Computed values

Ti2HfMg3N6 in C2/m, (010) surface plane, thickness t = 13.8 Å by HSE → surface formation energy 2.59 J m⁻²
In5AgSb in I4mm, (100) surface plane, thickness t = 8.2 Å by GGA-PBEsol (remark: doubtful: the cells may differ in a second way, such as a distortion that only some of them made, so their differences needn't come from the stated change) → vacuum work function 4.09 eV
CdBeSe2 in I-42d by HSE → calculated energy gap 2.81 eV
Al4GaIn3As8 in Pm, boron incorporated on the aluminum sublattice (site 2 of 4), dopant: B, 12.5% by GGA-PBEsol → calculated max. energy gap near EF 0.610 eV, calculated gap between the highest occupied and lowest unoccupied levels 0.610 eV
Ti3CoPd2 in P4/mmm, neutral Ti-on-Pd antisite, 24-atom cell by r²SCAN (remark: doubtful: it relaxed to a cell whose proportions differ from the given one's by over 8%) → electronic density of states near the Fermi level (within about 0.4 eV) 0.917 states/eV per atom, spin polarization near the Fermi level 22.13 %, cell spin magnetic moment 9.708 μ_B, maximum site-projected spin moment 1.490 μ_B
ZnSiO3 in R3m, (11-20) surface plane, thickness t = 11.0 Å by optPBE-vdW (remark: doubtful: it includes the strain energy of another functional's geometry) → surface formation energy -0.02 J m⁻²
Ag5SF4 in I4/m, (110) surface plane, thickness t = 11.0 Å by HSE → electronic density of states near the Fermi level (within about 0.2 eV) 0.224 states/eV per atom
CoSnGe in F-43m, lead incorporated on the germanium sublattice, substitution level 1/8 by r²SCAN → electronic density of states near the Fermi level (within about 0.4 eV) 0.574 states/eV per atom
VTi10Sb5 in C2, neutral vacancy on the titanium sublattice (15-fold site), vs. pure elements, 32 atoms/cell by r2SCAN+SOC (remark: doubtful: it includes the strain energy of another functional's geometry) → formation enthalpy 1.93 eV
RbGdTe4 in P4/nbm, (100) surface, 6.8 Å film by r²SCAN → maximum site-projected spin moment 6.808 μ_B
alpha-MoNiO4, iridium incorporated on the molybdenum sublattice (site 2 of 2), substitution level 1/4 by LDA+U (remark: doubtful: the moment doesn't fit the electron count, so bands are partly filled on this k-mesh) → cell spin magnetic moment 7.662 μ_B, maximum site-projected spin moment 1.666 μ_B
AlMn2Si in P4/mmm, antimony incorporated on the silicon sublattice, substitution level 1/8 by r²SCAN (remark: doubtful: it includes the strain energy of another functional's geometry) → energy of substitution 2.79 eV